| Crystal | Symmetry | System | Theory | Remark | Result | observed |
|---|---|---|---|---|---|---|
| cinnabar-type HgSe | - | Cl replacing Se, sublattice concentration 1/12 | rev-vdW-DF2 | - | substitution energy E$_{sub}$ -0.2 eV | - |
| HfMoGe (100) | Pnma, no. 62 | d$_{slab}$ = 10.4 Å | HISS+SOC | doubtful: it includes the strain energy of another functional's geometry | surface energy γ 3.1 J m⁻² | - |
| Pb$_{2}$SnS$_{2}$Se | P$\bar{3}$m1, no. 164 | Sb replacing Se, sublattice concentration 1/4 | r²SCAN+rVV10+SOC | doubtful: it includes the strain energy of another functional's geometry | substitution energy E$_{sub}$ 1.6 eV | - |
| La$_{2}$VIr$_{4}$Si$_{3}$ | P$\bar{4}$m2, no. 115 | Ga replacing Si (5-fold site), sublattice concentration 1/9 | DFT (PBEsol) | doubtful: it relaxed to a cell whose proportions differ from the given one's by over 8% | substitution energy E$_{sub}$ 1.0 eV | - |
| Ta$_{3}$Ir$_{2}$PdGaAlIn | Pm, no. 6 | - | DFT (r2SCAN) | - | density ρ 14.20 g/cm³; mean NN distance 2.661 Å; lattice parameter a 7.556 Å; b-axis lattice constant 2.928 Å; lattice constant c 7.586 Å; lattice parameter β (conventional cell) 119.8 ° | - |
| PtCu$_{8}$ | I4/mmm, no. 139 | neutral interstitial O, supercell of 27 atoms | DFT (PBEsol) | - | average DOS within approximately ±0.4 eV of the Fermi level 0.320 states/eV per atom | - |
| WRh$_{3}$ | P6$_{3}$/mmc, no. 194 | La replacing W, sublattice concentration 1/6 | DFT (r2SCAN) | - | average DOS within approximately ±0.4 eV of the Fermi level 0.703 states/eV per atom | - |
| Sc2PdPt8Bi | Cm | close pair | DFT (r2SCAN) | - | d$_{min}$(Pd–Pd) 2.817 Å | - |
| Ti$_{2}$NbMo$_{3}$ | Amm2, no. 38 | - | hybrid DFT (HSE06) | - | average DOS within approximately ±0.2 eV of the Fermi level 0.632 states/eV per atom | - |
| Cu$_{4}$Zn$_{4}$Al (100) | I4/mmm, no. 139 | d$_{slab}$ = 7.8 Å | DFT (LDA) | doubtful: it includes the strain energy of another functional's geometry | surface energy γ 1.6 J m⁻² | - |
| ZnTe | R$\bar{3}$m, no. 166 | nanosheet, 2-layer stack | rVV10 | - | CBM depth below vacuum 4.5 eV | ZnTe (cubic, F-43m): electron affinity = 3.53 eV (298 K) |
| Y2ScAu | Imm2 | - | MS-B86bl | doubtful: it includes the strain energy of another functional's geometry | E$_{form}$ -0.5 eV atom⁻¹ | - |
| TaRhAl$_{2}$ (110) | P4/mmm, no. 123 | d$_{slab}$ = 4.1 Å | DFT (PBEsol) | - | surface energy γ 2.1 J m⁻² | - |
| MnFe$_{6}$Ge | P$\bar{6}$m2, no. 187 | Zn replacing Fe (site 2 of 2), sublattice concentration 1/18 | DFT (PBEsol) | doubtful | average DOS within approximately ±0.4 eV of the Fermi level 1.050 states/eV per atom; DOS spin polarization near E$_{F}$ -11.40 %; total spin magnetic moment of the cell 15.27 μ_B; largest local spin magnetic moment μ$_{spin}$ 2.450 μ_B | - |
| rhombohedral Ge$_{4}$Sb$_{2}$Te$_{7}$ | - | Bi replacing Te (site 4 of 4), sublattice concentration 1/28 | hybrid DFT (HSE06) | - | calculated widest gap in the density of states around E$_{F}$ 0.521 eV; calculated energy gap between occupied and unoccupied states 0.000 eV | - |
| Ba4SiCl4 | C2/m | (001) surface, 9.7 Å film | DFT (r2SCAN) | - | CBM depth below vacuum 2.1 eV | - |
| La$_{2}$Pd$_{6}$B (0001) | R$\bar{3}$m, no. 166 | d$_{slab}$ = 15.4 Å | DFT (r2SCAN) | - | vacuum work function 3.8 eV | - |
| Sr2ZnPAs | - | (100) film, about 14 Å thick (on the ordered crystal's own axes), with N for the outermost P | hybrid DFT (HSE06) | - | ionization potential 2.9 eV | - |
| Ba3ZrTi2O9 | P-3m1 | neutral Zr-on-Ba antisite (site 2 of 2), 30-atom cell | DSH | doubtful: the cell's symmetry or starting geometry may have kept it from a lower structure | calculated widest gap in the density of states around E$_{F}$ 2.764 eV; total spin magnetic moment of the cell 2 μ_B; largest local spin magnetic moment μ$_{spin}$ 0.983 μ_B | - |
| Fe$_{2}$CrMn | Immm, no. 71 | - | PET-OMat-S (machine-learned potential) | - | volume per atom 11 Å3/atom | - |
| PbHfO$_{3}$ | Ima2, no. 46 | - | HSE06+BSE | - | index of refraction n at a wavelength of 589 nm accounting for electron-hole attraction 2.399 | - |
| AgCu$_{2}$Al (001) | Pmmn, no. 59 | d$_{slab}$ = 14.0 Å | GAM | - | vacuum work function 4.2 eV | - |
| ScCu2Zn10 | P-1 | neutral Cu vacancy, 26-atom cell, from the pure elements | hybrid DFT (HSE06) | doubtful: it includes the strain energy of another functional's geometry | ΔE$_{f}$ 0.9 eV | - |
| Mg$_{3}$Y$_{4}$Ga | P4/mmm, no. 123 | Ag replacing Mg (next to 6 Mg and 8 Y), sublattice concentration 1/12 | r²SCAN+D3(BJ) | - | average DOS within approximately ±0.4 eV of the Fermi level 0.810 states/eV per atom | - |
| PdAl$_{4}$Si | I4$_{1}$/amd, no. 141 | - | DFT (LDA) | - | average DOS within approximately ±0.4 eV of the Fermi level 0.287 states/eV per atom | - |
| LaAg$_{2}$Al$_{2}$ | P4/nmm, no. 129 | neutral Al vacancy (5-fold site), supercell of 40 atoms | r²SCAN+SOC | - | average DOS within approximately ±0.4 eV of the Fermi level 0.566 states/eV per atom | - |
| CoCu$_{2}$Al$_{2}$ (110) | I4mm, no. 107 | d$_{slab}$ = 8.4 Å | r²SCAN+rVV10 | - | magnetic moment per atom 0.3 Bohr magnetons per atom | - |
| Sc7NiBr12 | R-3 | neutral Br vacancy (site 2 of 2), 40-atom cell, from the pure elements | PET-OMat-S (machine-learned potential) | - | ΔE$_{f}$ 3.6 eV | - |
| Pb$_{2}$SnS$_{3}$ (010) | Pmmn, no. 59 | d$_{slab}$ = 12.4 Å | DFT (r2SCAN) | - | CBM depth below vacuum 2.9 eV | - |
| ZrNb$_{3}$Al$_{2}$C$_{2}$ (11$\bar{2}$0) | P3m1, no. 156 | d$_{slab}$ = 7.8 Å | DFT (LDA) | - | average DOS within approximately ±0.2 eV of the Fermi level 0.627 states/eV per atom | - |
| MgPd$_{5}$Zn$_{2}$ (100) | I4/mmm, no. 139 | d$_{slab}$ = 4.1 Å | r²SCAN+D3(BJ)+SOC | doubtful: it includes the strain energy of another functional's geometry | surface energy γ 1.8 J m⁻² | - |
| ordered Cd$_{0.375}$Zn$_{0.625}$S$_{0.25}$Te$_{0.75}$ | Cm, no. 8 | Au replacing Cd (next to 1 S and 3 Te), sublattice concentration 1/6 | SCAN+rVV10 | doubtful: it includes the strain energy of another functional's geometry | substitution energy E$_{sub}$ 1.2 eV | - |